Simulation summary

r2SCAN+rVV10 run on free-standing ZrO2 slab (parent phase: polar orthorhombic Pca21, orientation: (100), cation layers: 6), pristine surfaces, 1×2 in-plane supercell, bulk polarization along c (remark: not checked against measurements) finished: ⟨q_Bader⟩ of cations in cation layer 1 (surface layer = 1, average of both faces) = 2.60 e, ⟨q_Bader⟩ of cations in cation layer 2 (surface layer = 1, average of both faces) = 2.67 e, ⟨q_Bader⟩ of cations in cation layer 3 (surface layer = 1, average of both faces) = 2.68 e
r2SCAN+rVV10 run on freestanding Hf0.5Zr0.5O2 membrane with (101) faces and 5 cation layers, derived from the tetragonal P42/nmc polymorph, indices based on a 3.6 × 3.6 × 5.2 Å unit cell, layered Hf/Zr ordering, 2 adsorbed H2O per face, 45 Å² surface cell (remark: not checked against measurements; it may have no barrier to the lower form; sensitive to the arrangement of H; only metastable) finished: average cation Bader charge in cation layer 1 (counted from the surface with the higher vacuum level) = 2.66 e, average cation Bader charge in cation layer 2 (counted from the surface with the higher vacuum level) = 2.68 e, average cation Bader charge in cation layer 3 (counted from the surface with the higher vacuum level) = 2.68 e, average cation Bader charge in cation layer 4 (counted from the surface with the higher vacuum level) = 2.68 e, average cation Bader charge in cation layer 5 (counted from the surface with the higher vacuum level) = 2.67 e
r2SCAN+rVV10 run on substrate-free HfO2 film 5 cation layers thick, cut parallel to the (-111) plane of the monoclinic P21/c crystal, after adsorption of 6 H2O per 44 Å² on each of the two surfaces (remark: not checked against measurements) finished: ⟨q_Bader⟩ of cations in cation layer 1 (surface layer = 1, average of both faces) = 2.66 e, ⟨q_Bader⟩ of cations in cation layer 2 (surface layer = 1, average of both faces) = 2.65 e, ⟨q_Bader⟩ of cations in cation layer 3 (surface layer = 1, average of both faces) = 2.66 e